According to r2SCAN+rVV10, monoclinic (P21/c) Hf0.5Zr0.5O2 with Al on 6.25% of the cation sites, Si on 3.12% of the cation sites and compensating vacancies on 1.56% of the O sites (stress-free, one quasi-random Zr15Hf14Al2SiO63 cell) (remark: not checked against measurements) has a min(apc, bpc, cpc) of 5.109 Å, a median of the three pseudocubic lattice parameters of 5.123 Å and a max(apc, bpc, cpc) of 5.320 Å.